Simulation summary

clean GaAs(001)-β2(2×4), reaction Zn(C2H5)2(g) → ZnC2H5* + C2H5* (dissociative adsorption) at the two atoms of one dimer (bare As and bare As), the dimer is a top one, 2.55 nm² cell / transition-state theory on rev-vdW-DF2//r2SCAN+rVV10 (remark: r2SCAN+rVV10 missed its lab check on barriers) / log k (base 10, s⁻¹) referenced to the adsorbed state, T = 400 °C 3.9 / log k (base 10, s⁻¹) referenced to the adsorbed state, T = 550 °C 5.5 / log k (base 10, s⁻¹) referenced to the adsorbed state, T = 700 °C 6.7